* AgZnGaS3 (space group Cm), vacancy on the Ga sublattice (V_Ga): HSE06 hybrid DFT E(−3/−2) - E_VBM 1.55 eV, E_CBM - E(−3/−2) 0.39 eV
* Ir3Si2(10-10) slab (space group P-3m1), a half-occupied layer of Ir termination above IrSi: r2SCAN meta-GGA workfunction 4.86 eV
* Ag7AsS6 (space group P213): r2SCAN meta-GGA minimum arsenic–sulfur bond distance d_min 2.19 Å, minimum silver–sulfur bond distance d_min 2.40 Å
* Ge4Sb2Te7 (space group R-3m): r2SCAN+rVV10 monolayer thickness excluding van der Waals radii 21.10 Å, layer strain upon isolation from the bulk -0.2 %, repeat distance per layer in the bulk 24.11 Å, shortest interlayer contact 3.90 Å